Crystal, Symmetry, System, Functional, Remark, Result
nickel monoaluminide, "Pm-3m, no. 221", "isolated [100] wire in vacuum, 1.71 nm in diameter,, modeled as a periodic Al28Ni28 cell of 56 atoms", DFT (r2SCAN), not checked against measurements, excess energy over the bulk crystal (0 K) 0.388 eV/atom; excess energy per nominal surface area (0 K) 2.27 J/m²
gas-phase dissociative ionization e⁻ + InMe2(NH2) → InMe2⁺ + NH2 + 2 e⁻, -, -, CCSD(T)//ωB97X-D3(BJ), not checked against measurements, thermochemical threshold energy at 0 K 9.17 eV